Simulation summary

Y6Ga2Se9S3 (P1, no. 1); r²SCAN (remark: doubtful); directional harmonic mean hole mass ⟨1/mh*⟩⁻¹ 0.557 m0